| formula | symmetry | case | theory | result |
|---|---|---|---|---|
| TiAu | P4/nmm | (001) surface, slab: large | r²SCAN | O adsorption energy (r2SCAN) 1.19 eV |
| kravtsovite (Ag2PdS) | - | (110) surface plane, slab: large | r²SCAN | O adsorption energy (r2SCAN) 2.11 eV; *OH adsorption energy ΔE from r2SCAN 0.34 eV; atomic oxygen adsorption energy minus OH adsorption energy from the r²SCAN meta-GGA 1.77 eV |
| Pt4Co5 | I4/mmm | (109) surface plane | r²SCAN | O adsorption energy (r2SCAN) -0.44 eV |
| Ir2FeMg | P4/mmm | (001) surface plane | r²SCAN | O adsorption energy (r2SCAN) -0.52 eV; N adsorption energy (r2SCAN) 0.23 eV; r²SCAN adsorption energy difference ΔE_N* − ΔE_O* 0.75 eV |
| Cu4Te5S | Pmmn | slab: large | r²SCAN | O adsorption energy (r2SCAN) 1.60 eV; *OH adsorption energy ΔE from r2SCAN 0.60 eV; atomic oxygen adsorption energy minus OH adsorption energy from the r²SCAN meta-GGA 1.00 eV |
| Tc3N | P-6m2 | (0001) surface | r²SCAN | O adsorption energy (r2SCAN) -0.27 eV; N adsorption energy (r2SCAN) -0.44 eV; r²SCAN adsorption energy difference ΔE_N* − ΔE_O* -0.18 eV |
| GaFe | R-3m | (11-20) surface plane | r²SCAN | O adsorption energy (r2SCAN) -0.41 eV |
| Pd4Rh2Co3 | Cm | (010) surface plane, slab: large | r²SCAN | O adsorption energy (r2SCAN) 0.50 eV |
| GaCoRh2 | Fm-3m | (110) surface plane, slab: large | r²SCAN | O adsorption energy (r2SCAN) 0.40 eV |
| GaFeRh2 | P4/mmm | (100) surface plane | r²SCAN | O adsorption energy (r2SCAN) -0.64 eV |
| Ru5Nd2B4 | Fmmm | (010) surface plane | r²SCAN | O adsorption energy (r2SCAN) -2.32 eV; N adsorption energy (r2SCAN) -1.72 eV; r²SCAN adsorption energy difference ΔE_N* − ΔE_O* 0.60 eV |
| Fe2Mn3Si3 | P63/mcm | (0001) surface plane | r²SCAN | O adsorption energy (r2SCAN) -0.80 eV; N adsorption energy (r2SCAN) -0.45 eV; r²SCAN adsorption energy difference ΔE_N* − ΔE_O* 0.35 eV |
| AlCo6Si | P4/mmm | (112) surface plane | r²SCAN | O adsorption energy (r2SCAN) -0.61 eV |
| Au4Pd5Sc | Cmmm | (010) surface plane, slab: large | r²SCAN | O adsorption energy (r2SCAN) 2.79 eV; *OOH adsorption energy ΔE from r2SCAN 4.37 eV; atomic oxygen adsorption energy minus OOH adsorption energy from the r²SCAN meta-GGA -1.57 eV |
| CaCu3Al4O12 | Im-3 | (110) surface, slab: large | r²SCAN | O adsorption energy (r2SCAN) 2.27 eV; *OOH adsorption energy ΔE from r2SCAN 3.74 eV; atomic oxygen adsorption energy minus OOH adsorption energy from the r²SCAN meta-GGA -1.47 eV |
| Pd4IrCo4 | P63/mmc | (0001) surface plane | r²SCAN | O adsorption energy (r2SCAN) 1.89 eV |
| Pd3S | Cmcm | (112) surface plane | r²SCAN | O adsorption energy (r2SCAN) 1.58 eV; *OOH adsorption energy ΔE from r2SCAN 3.41 eV; atomic oxygen adsorption energy minus OOH adsorption energy from the r²SCAN meta-GGA -1.83 eV |
| Au7Pd3 | Cm | (001) surface plane, slab: large | r²SCAN | O adsorption energy (r2SCAN) 2.23 eV; *OOH adsorption energy ΔE from r2SCAN 4.12 eV; atomic oxygen adsorption energy minus OOH adsorption energy from the r²SCAN meta-GGA -1.89 eV |
| Ni7Co5 | Cmmm | (061) surface plane | r²SCAN | O adsorption energy (r2SCAN) -0.35 eV |
| ZnRh2Co | P4/mmm | (102) surface plane | r²SCAN | O adsorption energy (r2SCAN) 0.06 eV |
| HgHf | P21/m | (001) surface plane, slab: large | r²SCAN | O adsorption energy (r2SCAN) -0.73 eV |
| Os3FeMn | Cmcm | (001) surface plane, slab: large | r²SCAN | O adsorption energy (r2SCAN) -0.87 eV; r²SCAN adsorption energy difference ΔE_N* − ΔE_O* -0.34 eV |
| Ta7PtB8 | Pmmn | (001) surface | r²SCAN | O adsorption energy (r2SCAN) 0.41 eV; *OH adsorption energy ΔE from r2SCAN 0.01 eV; atomic oxygen adsorption energy minus OH adsorption energy from the r²SCAN meta-GGA 0.40 eV |
| Ga7Pd3 | Im-3m | (111) surface plane, slab: large | r²SCAN | O adsorption energy (r2SCAN) -0.13 eV; *OOH adsorption energy ΔE from r2SCAN 2.84 eV; atomic oxygen adsorption energy minus OOH adsorption energy from the r²SCAN meta-GGA -2.98 eV |